First-principles data

gas-phase reaction MoEt6 + H2O → MoEt5(OH) + C2H6
functional: ωB97M-V//PBE0-D3(BJ)
remark: not checked against measurements; the barrier from the reactants' complex may be much higher
ΔH^‡ at 298 K for one step, referenced to isolated reactants: 68.3 kJ/mol
single-step activation free energy from separated reactants at 298 K and 1 bar: 116 kJ/mol
single-step activation free energy from separated reactants at 500 K and 1 bar: 147 kJ/mol
single-step activation free energy from separated reactants at 700 K and 1 bar: 178 kJ/mol

the gas-phase silylation BBr3 + Si2H6 → BBr2SiH3 + SiH3Br
functional: ωB97M-V//ωB97X-D3(BJ)
remark: not checked against measurements
enthalpic barrier at 298 K from infinitely separated reactants along the singlet reaction path: 129.8 kJ/mol

the gas-phase abstraction TiF4 + CH3 → TiF3 + CH3F
functional: r2SCAN-D4//ωB97X-D3(BJ)
remark: the same calculation in ωB97M-V missed its lab check on activation energies; the saddle lies below the separated products
doublet TS enthalpy relative to isolated reactants (T = 298 K): 96.8 kJ/mol

IrF6 + TiCl4 → IrClF5 + TiCl3F (gas-phase ligand exchange)
functional: r2SCAN-D4//ωB97X-D3(BJ)
remark: not checked against measurements; strong spin-orbit coupling is left out
enthalpy of activation at 298 K relative to the separated reactants on the quartet path: 129.1 kJ/mol

the gas-phase reaction BH2(NHMe) → BH + MeNH2
functional: ωB97M(2)//PBE0-D3(BJ)
remark: not checked against measurements; the saddle lies below the separated products; the program warned about an electronic state
enthalpy of activation at 298 K (one step): 451.7 kJ/mol

gas-phase reaction SeH(vinyl) → SeH2 + C2H2
functional: ωB97M(2)//PBE0-D3(BJ)
remark: not checked against measurements
enthalpy of activation at 298 K (one step): 339.2 kJ/mol

the gas-phase reaction Rh(EtCp)(cod) → RhH(cod) + cyclo[C(CHCH3)CHCHCHCH], cod: 1,5-cyclooctadiene
functional: r2SCAN+rVV10//PBE0-D3(BJ)
remark: the same calculation in ωB97M-V missed its lab check on main-group barriers; the saddle lies below the separated products
activation enthalpy at 298 K (one step): 304.9 kJ/mol

gas-phase reaction Al(CH3CH(CH2)CH3)2(CH2CHCH2) → AlH(CH3CH(CH2)CH3)(CH2CHCH2) + CH3C(CH2)CH3
functional: ωB97M-V//PBE0-D3(BJ)
remark: this method missed its lab check on main-group barriers; a bond opens before this saddle, over an unknown barrier
activation enthalpy at 298 K (one step): 113.2 kJ/mol

gas-phase reaction TeHF → Te + HF
functional: r2SCAN-D4//PBE0-D3(BJ)
remark: not checked against measurements; the products need a change of spin
enthalpy of activation at 298 K (one step): 167.3 kJ/mol

gas-phase reaction Al(N(CH3)2)2(Me-amd) → AlH(N(CH3)2)(Me-amd) + CH3NCH2, Me-amd: N,N'-dimethylacetamidinate
functional: optB88-vdW//PBE0-D3(BJ)
remark: the same calculation in ωB97M-V missed its lab check on main-group barriers
activation enthalpy at 298 K (one step): 187.0 kJ/mol

the gas-phase reaction SiH3(NiPr2) → SiH3(NHiPr) + propene
functional: ωB97M-V//PBE0-D3(BJ)
remark: not checked against measurements
enthalpy of activation at 298 K (one step): 285.4 kJ/mol
GTS − G_reactants at 298 K and 1 bar, single step: 286 kJ/mol
GTS − G_reactants at 500 K and 1 bar, single step: 286 kJ/mol
GTS − G_reactants at 700 K and 1 bar, single step: 286 kJ/mol

gas-phase reaction RuCl4 + CH3OH → Ru(CH3O)Cl3 + HCl
functional: r2SCAN-D4//ωB97X-D3(BJ)
remark: the same calculation in ωB97M-V missed its lab check on activation energies; the saddle lies below the separated products; a ground state's spin is unsure
enthalpic barrier at 298 K from infinitely separated reactants along the singlet reaction path: 5.2 kJ/mol

the gas-phase reaction cyclo[CH2CH2CH2CH2CH2] → cyclo[CH2CH2CH2CHCH] + H2
functional: r2SCAN+rVV10//PBE0-D3(BJ)
remark: the same calculation in ωB97M-V missed its lab check on main-group barriers
activation enthalpy at 298 K (one step): 464.2 kJ/mol

gas-phase reaction Hf(vinyl)4 → HfH(vinyl)3 + C2H2
functional: ωB97M(2)//ωB97M-V
remark: not checked against measurements; the saddle lies below the separated products
enthalpy of activation at 298 K (one step): 167.0 kJ/mol

gas-phase reaction Rh(EtCp)(CO)2 + H2 → RhH(CO)2 + EtCpH
functional: r2SCAN-D4//PBE0-D3(BJ)
remark: not checked against measurements; the saddle lies below the separated products; oxidative addition wasn't searched
ΔH^‡ at 298 K for one step, referenced to isolated reactants: 135.2 kJ/mol

gas-phase reaction CH3N(CH3)CH2CHNCH3 → HN(CH3)2 + CH2CHNCH2
functional: rev-vdW-DF2//PBE0-D3(BJ)
remark: the same calculation in ωB97M-V missed its lab check on main-group barriers
activation enthalpy at 298 K (one step): 259.3 kJ/mol

the gas-phase reaction RuO4 + cyclo[NHSiH2NHSiH2] → RuO3(cyclo[NSiH2NHSiH2])(OH), second reactant: a molecular model of a silazane ring of two Si; surface modeled: silicon nitride
functional: PBE0-D3(BJ)//ωB97X-D3(BJ)
remark: not checked against measurements; a structure keeps a stray imaginary mode; spin-contaminated
enthalpic barrier at 298 K from infinitely separated reactants along the singlet reaction path: 122.4 kJ/mol

gas-phase reaction SiMe(OMe)3 → SiHMe(OMe)2 + HCHO
functional: ωB97M-V//PBE0-D3(BJ)
remark: not checked against measurements
enthalpy of activation at 298 K (one step): 302.8 kJ/mol
GTS − G_reactants at 298 K and 1 bar, single step: 309 kJ/mol
GTS − G_reactants at 500 K and 1 bar, single step: 312 kJ/mol
GTS − G_reactants at 700 K and 1 bar, single step: 314 kJ/mol

gas-phase abstraction Ir(acac)(cod) + H → Ir(cyclo[CH2CH2CHCHCH2CHCHCH])(acac) + H2, acac: acetylacetonate, cod: 1,5-cyclooctadiene
functional: ωB97M-V//ωB97X-D3(BJ)
remark: this method missed its lab check on activation energies
doublet TS enthalpy relative to isolated reactants (T = 298 K): 17.0 kJ/mol

gas-phase reaction TiCl3(NHiPr) → TiHCl3 + HN=CMe2
functional: CCSD(T)//PBE0-D3(BJ)
remark: not checked against measurements; the saddle lies below the separated products
enthalpy of activation at 298 K (one step): 176.1 kJ/mol

the gas-phase ligand exchange SiH2Cl2 + Zn(C2H5)2 → SiHCl2CH2CH3 + ZnH(C2H5)
functional: PBE0-D3(BJ)//ωB97X-D3(BJ)
remark: not checked against measurements
enthalpic barrier at 298 K from infinitely separated reactants along the singlet reaction path: 85.7 kJ/mol

gas-phase reaction cyclo[C(CH(CH3)2)CH2CH2CH(CH3)CH2CH] → cyclo[C(CH(CH3)2)CHCH2CH(CH3)CHCH] + H2
functional: RPBE//PBE0-D3(BJ)
remark: the same calculation in ωB97M-V missed its lab check on main-group barriers
activation enthalpy at 298 K (one step): 227.0 kJ/mol

gas-phase reaction MoO2Br2 + cyclo[NHSiH2NHSiH2] → MoO(cyclo[NSiH2NHSiH2])(OH)Br2, second reactant: a molecular model of a silazane ring of two Si; surface modeled: silicon nitride
functional: r2SCAN-D4//ωB97X-D3(BJ)
remark: not checked against measurements; a structure keeps a stray imaginary mode
enthalpic barrier at 298 K from infinitely separated reactants along the singlet reaction path: 83.9 kJ/mol

gas-phase reaction MoI4 + NH3 → MoI3(NH2) + HI
functional: CCSD(T)//PBE0-D3(BJ)
remark: not checked against measurements; the barrier from the reactants' complex may be much higher
ΔH^‡ at 298 K for one step, referenced to isolated reactants: 77.4 kJ/mol

the gas-phase oxidative addition Rh(EtCp) + NH3 → RhH(EtCp)(NH2)
functional: PBE0-D3(BJ)//ωB97X-D3(BJ)
remark: the same calculation in ωB97M-V missed its lab check on activation energies
298 K activation enthalpy for the triplet channel measured from the separated-reactant asymptote: 4.0 kJ/mol

gas-phase reaction Rh(Me-amd)3 + NH3 → Rh(NH2)(Me-amd)2 + HMe-amd, Me-amd: N,N'-dimethylacetamidinato
functional: ωB97M-V//PBE0-D3(BJ)
remark: not checked against measurements; the saddle lies below the separated products; the reactants first form a complex; the barrier from the reactants' complex may be much higher
ΔH^‡ at 298 K for one step, referenced to isolated reactants: -29.4 kJ/mol
single-step activation free energy from separated reactants at 298 K and 1 bar: 27 kJ/mol
single-step activation free energy from separated reactants at 500 K and 1 bar: 63 kJ/mol
single-step activation free energy from separated reactants at 700 K and 1 bar: 98 kJ/mol

gas-phase reaction CH3CH(CH3)NC(CH3)NC(CH3)CH3 → CH3C(CH3)NC(CH3)NH + CH3CHCH2
functional: CCSD(T)//PBE0-D3(BJ)
remark: the same calculation in ωB97M-V missed its lab check on main-group barriers
activation enthalpy at 298 K (one step): 275.2 kJ/mol

gas-phase reaction between AlH(CH3)2 and CH3 yielding Al(CH3)2 and CH4 by abstraction
functional: PW6B95-D3(BJ)//ωB97X-D3(BJ)
remark: the same calculation in ωB97M-V missed its lab check on activation energies
doublet TS enthalpy relative to isolated reactants (T = 298 K): -1.4 kJ/mol

the gas-phase reaction TaCl4(NEtMe) → TaHCl4 + MeN=CHMe
functional: ωB97M(2)//PBE0-D3(BJ)
remark: not checked against measurements; the saddle lies below the separated products
enthalpy of activation at 298 K (one step): 157.1 kJ/mol

the gas-phase addition WO2Cl2 + CH3OH → WO(CH3O)(OH)Cl2
functional: CCSD(T)//ωB97X-D3(BJ)
remark: not checked against measurements; its basis overbinds saddles with such heavy atoms, so the barrier is probably too low
enthalpic barrier at 298 K from infinitely separated reactants along the singlet reaction path: 41.7 kJ/mol

gas-phase reaction TiH(NEtMe)3 → Ti(NEtMe)2 + HNEtMe
functional: r2SCAN-D4//PBE0-D3(BJ)
remark: not checked against measurements; the saddle lies below the separated products; the program warned about an electronic state; the products need a change of spin
enthalpy of activation at 298 K (one step): 203.6 kJ/mol

gas-phase reaction NH3 + Si(OH)(OSiH3)3 → H2O + Si(NH2)(OSiH3)3, second reactant: a molecular model of a lone silanol; surface modeled: silica
functional: CCSD(T)//ωB97X-D3(BJ)
remark: not checked against measurements
enthalpic barrier at 298 K from infinitely separated reactants along the singlet reaction path: 135.7 kJ/mol